First-principles data

At the HSE06 on r2SCAN+rVV10 geometries level, polar o-HfO$_{2}$ co-doped with cation-site Al (12.5%) and anion-site F (6.25%) (unstressed, one Hf$_{28}$Al$_{4}$O$_{60}$F$_{4}$ SQS, +P to −P along the lowest unconstrained path located, 32 f.u. switched) (remark: a more distorted form of the stress-free polar phase is lower) shows a computed band gap (at the transition state) of 6.13 eV.

At the HSE06 on r2SCAN+rVV10 geometries level, Y,Gd-codoped polar orthorhombic (Pca2_1) Hf$_{0.5}$Zr$_{0.5}$O$_{2}$ with Y on 6.25% and Gd on 6.25% of the cation sites and compensating vacancies on 3.12% of the O sites (fully relaxed, single Hf$_{14}$Zr$_{14}$Y$_{2}$Gd$_{2}$O$_{62}$ SQS) (remark: not checked against measurements; 4f levels left out) shows a computed band gap (counting any defect levels) of 5.25 eV.

According to HSE06 on r2SCAN+rVV10 geometries, orthorhombic antipolar ZrO$_{2}$ (space group No. 61, Pbca) containing scandium on 6.25% of its cation sites and charge-balancing oxygen vacancies on 1.56% of its O sites (film constrained in plane to the (001) net of the polar phase, biaxially strained by -2%, own lowest-energy orientation, alloy modeled by one Zr$_{30}$Sc$_{2}$O$_{63}$ SQS) (remark: not checked against measurements) has a computed band gap (counting any defect levels) of 5.00 eV.

At the HSE06 on r2SCAN+rVV10 geometries level, wurtzite AlN with Sc on 27.1% of the cation sites ((0001) film at +1% biaxial strain, one quasi-random Al35Sc13N48 cell, lowest unconstrained path found for polarization reversal in 48 formula units) shows a computed band gap (at the transition state) of 4.02 eV.

At the HSE06 on r2SCAN+rVV10 geometries level, α-PbO2-type TiO2 with 1 Sr for Ti and 2 F for O in 8 formula units (lowest arrangement found, stress-free, space group P1) (remark: not checked against measurements; the α-PbO2-type cell is partly reconstructed; the α-PbO2-type cell's phonons weren't tested) shows a computed band gap of 4.45 eV.

At the DFT-PBEsol level, Ca/V co-doped rocksalt AlN with 4.17% Ca and 2.08% V on the cation sites (fully relaxed, single Al$_{45}$Ca$_{2}$VN$_{48}$ SQS) (remark: the same calculation in HSE06 missed its lab check) shows a computed band gap (counting any defect levels) of 0.62 eV.

According to DD-PBE0 on r2SCAN+rVV10 geometries, Y-substituted rutile TiO$_{2}$ (8-f.u. supercell, 2 Y_Ti, 1 oxygen vacancy) (lowest arrangement found, (110) film clamped to the lattice of SnO2, space group Imm2) (remark: not checked against measurements; for one orientation of the dopants) has a computed band gap of 4.17 eV.

At the HSE06 on r2SCAN+rVV10 geometries level, wurtzite GaN with Ca on 8.33% of the cation sites and Ta on 4.17% of the cation sites (stress-free, one quasi-random Ga42Ca4Ta2N48 cell, uniform polarization reversal through the layered hexagonal structure) shows a computed band gap (at the transition state) of 2.51 eV.

According to DD-PBE0 on r2SCAN+rVV10 geometries, perovskite SrZrO3 ((001) film at +2% biaxial strain, space group Pnma) (remark: not checked against measurements) has a computed band gap of 5.66 eV.

At the HSE06 on r2SCAN+rVV10 geometries level, non-centrosymmetric orthorhombic HfO$_{2}$ (Pca2_1) with a cation-site Al fraction of 12.5%, a compensating O-site vacancy fraction of 3.12% and the dopants filling neighbouring cation sheets one at a time perpendicular to the a direction (mechanically free Hf$_{28}$Al$_{4}$O$_{62}$ cell, single-domain switching by way of Pbcm, oxygen traversing the cation layers) shows a computed band gap (at the transition state) of 4.97 eV.

According to HSE06 on r2SCAN+rVV10 geometries, C-substituted HfO$_{2}$ with the tetragonal P42/nmc structure and an C cation fraction of 6.25% (fully relaxed, single Hf$_{30}$C$_{2}$O$_{64}$ SQS) (remark: not checked against measurements; the tetragonal cell is distorted, and is tetragonal only on average) has a computed band gap (counting any defect levels) of 5.75 eV.

According to HSE06 on r2SCAN+rVV10 geometries, wurtzite ZnO doped with 50% Mg on the cation sites, with the dopants aligned in continuous columns along the c axis (unstressed, Zn$_{24}$Mg$_{24}$O$_{48}$ simulation cell, collective (uniform) polarization switching through a layered hexagonal intermediate structure) has a computed band gap (at the transition state) of 3.72 eV.